{"compound": "(0 1 0) orthorhombic plumbous chloride surface", "system": "6.7 Å thick layer", "method": "DFT (PBE)", "remark": "doubtful: it includes the strain energy of another functional's geometry", "E_surf [J m⁻²]": 0.08}
{"compound": "ordered YSc3Al0.5In0.5N5", "space_group": "P1, #1", "method": "vdW-DF-C09", "remark": "doubtful: it includes the strain energy of another functional's geometry", "formation energy [eV atom⁻¹]": -2.00}
{"compound": "Zn5SeTe4", "space_group": "R3m", "system": "(11-20) surface, 8.5 Å film", "method": "r2SCAN meta-GGA", "E_surf [J m⁻²]": 0.30}
{"compound": "Zr2TiPdSi4", "space_group": "Pm", "system": "Ge substituting for Si (next to 2 Pd, 5 Si, 2 Ti and 3 Zr), 6.25% Ge", "method": "DFT (PBEsol)", "DOS within ~0.4 eV of EF [states/eV per atom]": 0.437}
{"compound": "(0 0 1) monoclinic indium orthoniobate surface", "system": "10.4 Å thick layer", "method": "HSE06@PBE", "electron affinity χ [eV]": 3.69}
{"compound": "rhombohedral ZnIn2S4", "space_group": "R3m", "method": "rev-vdW-DF2", "formation energy [eV atom⁻¹]": -0.67}
{"compound": "(0 1 0) Sn3Ge2Pb surface", "space_group": "Imm2, #44", "system": "13.4 Å thick layer", "method": "DFT (PBEsol)", "calculated bandgap energy [eV]": 0.00}
{"compound": "Sn3Si3N8", "space_group": "P-6", "system": "O substituting for N (next to 3 Si), 1 in 16", "method": "MACE-MPA-0 (machine-learned potential)", "substitution energy [eV]": -2.46}